First-principles data

Experimentally, undoped ZrO2 (tetragonal, P42/nmc) has a band gap of 5.8 eV. We ran hybrid DFT (HSE06) on substitutional Pd on the Zr site (Pd_{Zr}) in tetragonal ZrO2 (1 in 16) and found that its computed largest spacing between adjacent energy levels near the Fermi level is 3.590 eV and its computed energy separation between the highest filled and lowest empty states is 3.590 eV. When ZnSe (F-43m) is measured, the surface energy is 0.6 J/m² ((110) face, fracture energy, fracture experiments). We ran hybrid DFT (HSE06) on the ZnSe(11-20) surface (R3m) (4.0 Å film) and found that its surface energy is 0.3 J/m2. When the V2MoMn(110) surface (Fm-3m) (10.4 Å film) is calculated with hybrid DFT (HSE06), the density of states within about 0.2 eV of the Fermi energy is 0.645 states/eV per atom. We ran sX-LDA on the B2PSb(11-20) surface (R3m) (6.9 Å film) (remark: doubtful: it includes the strain energy of another functional's geometry) and found that its surface energy is 1.4 J/m2. When the MgPb3S2Se2(11-20) surface (R3m) (6.2 Å film) is calculated with DFT (r2SCAN), the computed minimum direct band gap is 0.907 eV. We ran r2SCAN+D3(BJ) on a neutral Sn self-interstitial (Sn_{i}) in ZrSn3SSe7 (P1) (24-atom cell, from the pure elements) (remark: doubtful) and found that its E_form is -0.1 eV. We ran LDA (VWN) on MoPd6Al (P4/mmm) and found that its density of states within about 0.4 eV of the Fermi energy is 0.741 states/eV per atom and its largest atomic spin magnetic moment is 0.001 Bohr magnetons. We ran DFT (LDA) on the vacancy-ordered double perovskite Cs2SnBr6(111) surface (Fm-3m) (12.5 Å film) and found that its ionization energy is 6.5 eV. When substitutional Au on the Rh site (Au_{Rh}) (site 1 of 2) in Ti6Rh7Al16 (Fm-3m) (1 in 7) is calculated with hybrid DFT (HSE06), the substitutional energy is 1.3 eV. When the ordered Ga0.5Al0.5P(001) surface (P2/m) (6.5 Å film) is calculated with HISS, the ionization energy is 6.3 eV. When Ba2RuRhGe2 (P-4m2) is calculated with DFT (PBEsol), the density of states within about 0.4 eV of the Fermi energy is 0.584 states/eV per atom. We ran DFT (r2SCAN) on a sheet of NbW2Mo2S10 (Cm) (1 layer) and found that its density of states within about 0.2 eV of the Fermi energy is 0.245 states/eV per atom. We ran DFT (PBEsol) on the CsHg2GaSe4(001) surface (I222) (9.1 Å film) and found that its surface energy is 0.1 J/m2. When a (010) film of TlCdSb (about 10 Å thick, with Na for the outermost Tl) is calculated with DFT (r2SCAN), the ionization energy is 4.2 eV. When the SrZn2P2(100) surface (I4/mmm) (11.7 Å film) is calculated with TM, the electron affinity χ is 3.5 eV. Experiment gives Ti3C2Si (P63/mmc) a = 3.07, c = 17.67 Å. We ran DFT (r2SCAN) on Ti3C2Si (P63/mmc) and found that its a is 3.067 Å and its c-axis lattice parameter is 17.68 Å. We ran HISS on substitutional As on the O site (As_{O}) (next to 2 Ge and 1 Pd) in a sheet of Pd2GeO6 (1 in 30) and found that its computed largest spacing between adjacent energy levels near the Fermi level is 1.880 eV, its computed energy separation between the highest filled and lowest empty states is 1.880 eV, its total magnetic moment per cell is 1 Bohr magnetons and its largest atomic spin magnetic moment is 0.395 Bohr magnetons. We ran DFT (r2SCAN) on the MoNiB2(010) surface (P21/m) (6.0 Å film) and found that its surface energy is 3.2 J/m2. When substitutional Bi on the Ti site (Bi_{Ti}) in LiNbO3-type ZnTiO3 (1 in 8) is calculated with AM05+U, the total magnetic moment per cell is 0.925 Bohr magnetons and the largest atomic spin magnetic moment is 0.168 Bohr magnetons. When a 2D slab of ScTe3 is calculated with DFT (LDA), the density of states within about 0.4 eV of the Fermi energy is 0.296 states/eV per atom. We ran TM on HfPd3 (R-3m) and found that its density of states within about 0.4 eV of the Fermi energy is 0.209 states/eV per atom. We ran DFT (PBEsol) on the neutral Cu vacancy (V_{Cu}) in AgCuNiSn (P21/m) (32-atom cell) and found that its density of states within about 0.4 eV of the Fermi energy is 0.405 states/eV per atom. When the (110) surface of CaTi2Ir3 (P4/mmm) (8.6 Å film) is calculated with DFT (PBEsol), the density of states within about 0.2 eV of the Fermi energy is 0.761 states/eV per atom. When the (100) surface of ZnIn8 (I4/mmm) (9.9 Å film) is calculated with PET-OMAD-S (machine-learned potential), the surface energy is 0.5 J/m2. We ran MACE-MPA-0 (machine-learned potential) on SrCo2PAs (I4mm) (remark: without LO-TO splitting) and found that its highest optical phonon frequency at Γ is 335 cm^-1. When the Sc4Rh2CoPd(10-10) surface (R-3m) (5.2 Å film) is calculated with hybrid DFT (HSE06), the vacuum work function is 3.4 eV. We ran hybrid DFT (HSE06) on Ba3Lu2O6 (I4/mmm) and found that its computed minimum direct band gap is 3.892 eV. We ran DFT (LDA) on LaPd3In2 (P63/mmc) and found that its density of states within about 0.4 eV of the Fermi energy is 0.531 states/eV per atom. We ran hybrid DFT (HSE06) on ordered In0.5Al0.5P0.25As0.75 (P3m1) and found that its computed VBM–CBM gap is 1.4 eV. We ran DFT (r2SCAN) on the (101) surface of PdAgSn4 (P4/mmm) (11.4 Å film) and found that its mean nearest-neighbour distance is 2.786 Å, its film thickness t from the outermost nuclear positions is 9.592 Å and its smallest interatomic separation is 2.714 Å. We ran DFT (r2SCAN) on the (010) surface of PtNi3Si4 (P21/m) (8.5 Å film) and found that its density of states within about 0.2 eV of the Fermi energy is 0.304 states/eV per atom. We ran DFT (PBEsol) on Cr substituting for Cu in L12 PdCu3 (Pm-3m) (1 in 24) and found that its density of states within about 0.4 eV of the Fermi energy is 0.411 states/eV per atom, its spin polarisation in the vicinity of the Fermi level is 18.14 %, its total magnetic moment per cell is 3.185 Bohr magnetons and its largest atomic spin magnetic moment is 2.939 Bohr magnetons.